DFT results

At the rev-vdW-DF2//r2SCAN+rVV10 level, the reaction HF(g) → HF(surface, split or whole) on pristine monoclinic HfO2(-111) slab after adding 5.3 HF per nm² as adsorbate (surface area of 1.31 nm² per cell) (remark: not checked against measurements; a rebuilt layer, which a real surface needn't reach) shows a mean reaction energy between zero coverage and this coverage of -1.72 eV and a mean energy of reaction for raising the coverage from 3.1 per nm² to this value of -1.56 eV. According to r2SCAN on HSE06 geometries, N on As's site next to a vacancy of As in zinc-blende GaAs [F-43m] (charge 0, spin 1/2, about C1 symmetry, nucleus: Ga with 1 N at 2.04 Å and 3 As at 2.49 to 2.50 Å, 3.41 Å from the atom with the most spin) (remark: this charge is never the stable one; the isotropic part lacks core polarization; in a test radical the isotropic part was over 25% off the all-electron value) has a ⁶⁹Ga isotropic hyperfine coupling of 95.2 MHz and a ⁶⁹Ga anisotropic hyperfine parameter b (A∥ = a + 2b) of 4.65 MHz. According to transition-state theory on rev-vdW-DF2//r2SCAN+rVV10, the reaction H* + H* → H2(g) (recombinative desorption) at neighbouring atoms of two dimers in one row (Si-H and Si-H) on otherwise clean Si(001) 2×1 surface with one C atom in the nearest equivalent outermost-layer site not bonded to the site (A = 2.36 nm² per surface cell) (remark: r2SCAN+rVV10 missed its lab check on barriers; a bare dimer is flat rather than buckled in some state; a state with two lone dangling bonds may have a lower, spin-polarized form) has a log10 of the rate constant in s⁻¹ at 400 °C of -0.9, a log10 of the rate constant in s⁻¹ at 600 °C of 2.5, a log10 of the rate constant in s⁻¹ at 800 °C of 4.6 and a log10 of the rate constant in s⁻¹ at 1000 °C of 6.1. At the CCSD(T)//ωB97X-D3(BJ) level, the gas-phase DI channel e⁻ + YOF → 2e⁻ + YF⁺ + O (remark: not checked against measurements) shows a thermochemical threshold at 0 K of 12.73 eV. According to r2SCAN on HSE06 geometries, a Cu-for-Si substitution (CuSi) in alpha-quartz silica [P3221, No. 154] (charge +1, spin 2, about C2 symmetry, nucleus: O with 2 Si at 1.59 to 1.63 Å, 4.22 Å from the atom with the most spin, mean of 2 alike) (remark: a lower, rearranged state exists) has an oxygen-17 quadrupole coupling constant (QCC) of -4.59 MHz and an integrated spin magnetization in the atom's Voronoi volume of 0.063 electrons. According to transition-state theory on r2SCAN+rVV10, the reaction CoCp(CO)2 → C7H4CoO2* + H* (by C-H scission; CoCp(CO)2 = dicarbonyl(cyclopentadienyl)cobalt) at a full inhibitor layer of butanethiol (bound by BuSH → C4H9S* + ½ H2; 5.7 per nm²), less one molecule per cell, on clean ruthenium (0001) surface (1.57 nm² supercell, gas pressure 10 Pa) (remark: not checked against measurements; with estimated vibrations) has an activation energy of the reaction from the adsorbed state, from the local Arrhenius slope at 250 °C of 0.63 eV, a log10 of the prefactor of the reaction from the adsorbed state in s⁻¹ at 250 °C of 11.6, a log10 of the rate constant from the adsorbed state in s⁻¹ at 250 °C of 5.5, a log10 of the rate constant of the reverse reaction in s⁻¹ at 250 °C of 7.9 and a log10 of the reactive sticking probability at 250 °C of -6.5. According to HSE06, (Ca, Sn)-codoped w-AlN with Ca on 12.5% and Sn on 12.5% of cation sites (stress-free, Al36Ca6Sn6N48 SQS supercell, one configuration) (remark: this method missed its lab check) has a theoretical E_g (counting any defect levels) of 2.38 eV. According to PBEsol, Ga-doped rutile TiO2 with 2 Ga replacing Ti and 1 O vacancy per 8 formula units (lowest-energy config. found, film: (110), biaxial strain: +2%, SG P1, axes: ideal rutile with a ≤ b) (remark: the same calculation in r2SCAN+rVV10 missed its lab check; for one orientation of the dopants; the cell is polar, so this may be a frozen ferroelectric's response; r2SCAN+rVV10 missed a lab check of how strain shifts anatase's soft mode; undoped rutile TiO2 comes out much too soft) has a soft-mode frequency along the a axis of 99 1/cm, an ω_soft (E ∥ b) of 82 1/cm, a frequency of the c-polarised soft phonon of 82 1/cm, a relative weight of the soft mode in the phonon part of the permittivity (E ∥ a) of 0.16, a fraction of the b-axis ionic permittivity due to the soft mode of 0.16 and a fractional soft-mode contribution to ε_ion along c of 0.25. At the HSE06 (relaxed in HSE06) level, N on O's site in amorphous In-Ga-Zn oxide (In:Ga:Zn = 1:2:1) (at an O site originally bonded to Ga at 1.88 Å, Ga at 1.93 Å, Ga at 1.98 Å) (remark: a learned potential made the glass; not checked against measurements, and a related check on crystals missed; one site in one model) shows an E_c − ε(+1/0) of 0.66 eV and an ε(+1/0) − E_v of 2.07 eV. At the r2SCAN-D4/SMD//B3LYP-D4 with 12 explicit outer waters level, the aqueous half-reaction [Cu(C3H4N2)2(H2O)4]²⁺ + e⁻ ⇌ [Cu(C3H4N2)2]⁺ + 4 H2O (ligand, in any protonation state: pyrazole) (remark: the method's mean absolute error on like measurements is 0.30 V) shows a standard-state reduction potential referenced to SHE of 0.18 V. At the r2SCAN level, one extra Cu atom in carbon-doped silicon oxide (SiCOH) with a 1:3 methyl-to-Si ratio (charge state +1, E_F at midgap, averaged over the lowest-energy site of each cell) (remark: not checked against measurements; the glass is a bond-switching model) shows a solution energy with bulk copper as the reference state of 2.24 eV and an E_sol vs. isolated Cu atom of -1.66 eV. At the transition-state theory on optB88-vdW//r2SCAN+rVV10 level, the reaction [C4H9S]* + HfCl4 → Cl* + [C4H9S]HfCl3 at a full inhibitor layer of butanethiol (bound by BuSH + OH* → C4H9S* + H2O; 5.2 per nm²) on amorphous InGaZnO4 with 6.9 OH per nm² (1.16 nm² cell, gas at 10 Pa) (remark: not checked against measurements; from a constrained structure, not a true saddle; in the adsorbed product the ligand only bridges to the surface; one patch of a glass that a learned potential made; the slab has a lower form; with estimated vibrations) shows a log10 of the rate constant of the reverse reaction in s⁻¹ at 250 °C of 6.1. According to r2SCAN-D4//ωB97X-D3(BJ), the gas-phase dissociative ionization e⁻ + GeMe3(Me-amd) → GeMe3 + Me-amd⁺ (rearranged) + 2 e⁻ (Me-amd: N,N'-dimethylacetamidinato) (remark: not checked against measurements) has a thermochemical threshold at 0 K of 11.35 eV. At the r2SCAN + dilute-defect thermodynamics level, an Al antisite on the Ni site (AlNi) in Ni2Al3 [P-3m1, No. 164] (remark: not checked against measurements) shows an effective E_f of the defect in stoichiometric material at low T of 0.61 eV. According to r2SCAN+rVV10, the etch step XeF2(g) → 2 F (each on 1 Si) + Xe (near the surface, with no covalent bond to it) (XeF2 breaking its Xe-F bond) on adsorbate-free Si(100)-p(2×2) with tilted Si–Si dimers (simulation cell of 1.18 nm²) (remark: not checked against measurements) has a ΔE_rxn from isolated reactants to product of -8.44 eV. At the ωB97M-V/SMD//B3LYP-D4 level, the acid attack by aqueous H3O⁺ that hydrolyzes the Si-N bond of the Si oxynitride model cluster Si(OSiH3)2(NH2)-NHSiH3 (explicit solvation by 3 further H2O, 1 mol dm⁻³ etchant, by an associative mechanism) (remark: this method missed its lab check) shows a reactant complex (RC) electronic energy relative to infinitely separated reactants of -71.0 kJ mol⁻¹, an electronic energy of the first transition state (Si-O bond formation) relative to the separated reactants of -61.8 kJ mol⁻¹, a relative electronic energy of the first intermediate (adduct, separated reactants = 0) of -81.5 kJ mol⁻¹, an electronic energy ΔE of the second TS (transfer of H) measured from the separated reactants of -64.6 kJ mol⁻¹, an electronic energy ΔE of intermediate 2 (adduct) referenced to the free reactants of -75.2 kJ mol⁻¹ and an electronic energy of the third transition state (hydrogen transfer) with respect to the separated reactants of -66.4 kJ mol⁻¹. According to ωB97M-V//ωB97X-D3(BJ), the gas-phase dissociation of the loosely bound CF3OCH3⁻ complex into CF3⁻ and OCH3 (parent molecule: methyl trifluoromethyl ether) (remark: not checked against measurements) has an energy of dissociation at 0 K of 3.10 eV. According to CCSD(T)//PBE0-D3(BJ), the gas-phase reaction Co(MeCp)(chd) → Co(chd) + MeCp (chd: 1,3-cyclohexadiene) (remark: not checked against measurements; a ground state's spin is unsure; a large T1 diagnostic) has a bond dissociation enthalpy at 298 K of 499.4 kJ mol⁻¹. According to HSE06 on r2SCAN+rVV10 geometries, vacancy-compensated Mn-doped Pca2₁ ZrO2, Mn on 9.38% of cation sites and vacancies on 4.69% of O sites (stress-free, single Zr29Mn3O61 special quasirandom structure, collective polarization reversal through the nonpolar tetragonal intermediate) (remark: a more distorted form of the stress-free polar phase is lower; an electronic state is unsure; the tetragonal structure is no minimum here, so the path may pass by others) has a theoretical E_g (at the transition state) of 3.27 eV. At the PBE0-D3(BJ)/SMD//B3LYP-D4 level, the aqueous cleavage of the Ge-Si bond of Ge(SiH3)(OH)2-SiH3 (a cluster model of SiGe) by OH⁻ (3 further explicit waters, etchant at 1 mol/L, associative path) (remark: this method missed its lab check) shows a ΔG(separated reactants → product complex) at 25 °C of -9.4 kJ mol⁻¹. At the LAK on r2SCAN geometries level, an O atom (bonded to 3 In and 1 Zn at 1.86 to 2.33 Å) in amorphous indium gallium zinc oxide with an atomic ratio of In:Ga:Zn = 5:1:3 (defect-free quenched configuration #3) (remark: such values missed their lab check; a learned potential made the glass; the sign means little, as η is near 1) shows a ¹⁷O quadrupole coupling constant (C_Q) of 1.42 MHz. At the transition-state theory on r2SCAN+rVV10 level, the ligand transfer F* + SiCl4 → Cl* + SiFCl3, which hands Cl to a top In atom (originally bonded to 6 F) on InF3(01-12) (1.17 nm² cell) (remark: this method missed its lab check on barriers) shows a log10(rate/s⁻¹) per free site, from the gas at 1 Torr and 150 °C of 2.0, a log10(rate/s⁻¹) per free site, from the gas at 1 Torr and 250 °C of 1.9, a log10(rate/s⁻¹) per free site, from the gas at 1 Torr and 350 °C of 1.9, a lg(k/s⁻¹) at 150 °C, reactant already adsorbed of 8.2, a lg(k/s⁻¹) at 250 °C, reactant already adsorbed of 8.9 and a lg(k/s⁻¹) at 350 °C, reactant already adsorbed of 9.5. According to ωB97M-V//ωB97X-D3(BJ), the reaction Ru(O)H2(g) + e⁻ → Ru(O)H⁺(g) + H⁻(g) + e⁻ (remark: not checked against measurements; a ground state's spin is unsure) has a thermochemical threshold at 0 K of 11.01 eV. At the RPBE level, bcc W Σ3 (111)[1-10] symmetric tilt grain boundary containing Ti solute (one solute per 0.70 nm² of boundary area) (remark: only its sign in r2SCAN was checked against measurements) shows a Rice-Wang change in work of separation per solute atom, solute at its most stable site on either fracture surface (negative if embrittling) of -0.51 eV.